| Crystal | Space group | System | Functional | Remark | Result |
|---|---|---|---|---|---|
| orthorhombic CaMgNb2B8 | Immm, orthorhombic | - | PBEsol | - | electronic DOS in a window of about ±0.4 eV centered on the Fermi energy 0.209 states/eV per atom; G_VRH 183.8 GPa; VRH Young's modulus 419.6 GPa; Hill-averaged Poisson ratio 0.141; longitudinal sound velocity vl (polycrystalline) 9.643 km/s; transverse wave speed cT in a polycrystalline solid 6.232 km/s |
| tetragonal GaPO4 (gallium phosphate) | I-4, tetragonal | uniaxially strained by +1.5% along [110] | PBEsol+D3 | - | strain energy per atom 0.236 meV/atom; tension-positive uniaxial stress 0.381 GPa |
| monoclinic Ga2Zn | C2/m, monoclinic | - | HISS+SOC | - | cell volume per atom 16.9 Å³ per atom |
| tetragonal YZrTi2P2 | I4mm, tetragonal | - | HSE12s | - | electronic DOS in a window of about ±0.2 eV centered on the Fermi energy 0.537 states/eV per atom |
| monoclinic HfZrO4 (HZO) | Pc, monoclinic | - | BEEF-vdW | - | heat of formation -3.54 eV atom⁻¹ |
| 2H-YCuO2 | P63/mmc | -0.5% biaxial strain in the (0001) plane | AM05 | - | cell volume per atom 15.1 Å³ per atom |
| cubic Y3InN | Pm-3m, cubic | +2.25% (001) biaxial strain | r²SCAN+SOC | - | cell volume per atom 23.0 Å³ per atom |
| NiB | Cmcm | -1.5% uniaxial strain along [010] | r²SCAN | without LO-TO splitting | highest optical phonon frequency at Γ 801 cm⁻¹ |
| orthorhombic Ti3C2N | Immm, orthorhombic | - | r²SCAN | - | electronic DOS in a window of about ±0.4 eV centered on the Fermi energy 0.254 states/eV per atom |
| rhombohedral Ir4Fe | R-3m, rhombohedral | - | PET-OMat-S (machine-learned potential) | - | G_VRH 175.0 GPa; VRH Young's modulus 426.5 GPa; C11 523.8 GPa; C12 126.5 GPa; C13 108.7 GPa; C33 534.5 GPa |
| orthorhombic MgCu5 | Cmmm, orthorhombic | - | HSE06 | - | electronic DOS in a window of about ±0.2 eV centered on the Fermi energy 0.240 states/eV per atom |
| tetragonal Mg2Cd2ZnS5 | I-4m2, tetragonal | - | PBEsol | - | cell volume per atom 22.7 Å³ per atom |